Calculated properties

* amorphous InGaZnO4 of low density (5.53 g/cm³), O atom (bonded to 2 In and 1 Ga; 2.68 Å from the defect) at an O vacancy holding two H (charge +2; as one H on metal and a hydroxyl; the missing O was bonded to 1 In, 1 Ga and 1 Zn; nearest metals Zn at 1.9 Å, In at 2.1 Å, Ga at 2.7 Å, Zn at 3.4 Å and Zn at 3.4 Å): DFT-r2SCAN (remark: not checked against measurements; a learned potential made the glass; without the cell's charged background, about 0.2 eV higher per unit of positive charge; with the core hole its sign may differ) initial-state O 1s binding-energy shift (relative to its element's mean in the defect-free film) -0.09 eV, initial-state O 1s binding-energy shift (relative to the same atom without the defect) 0.23 eV